| crystal | functional | remark | Pt-C distance in the transition state (breaking bond) [Å] | magnitude of the transition state's imaginary frequency (rigid slab) [cm-1] | net Bader charge on the adsorbate in the transition state [e] | zero-point correction to the forward barrier [eV] |
|---|---|---|---|---|---|---|
| Pt(CH3)* → Pt* + CH3* on the Si-terminated PtSi(011) surface (b < a < c) | rev-vdW-DF2 | the barrier may be too low, as DFT didn't follow the whole path; an earlier saddle may be higher | 2.85 | 23 | -1.38 | -0.01 |